Zr2Sn3S5Se5 [Cm], sheet, 2 layers
functional: rVV10
E$_{vac}$ − E$_{F}$: 6.13 eV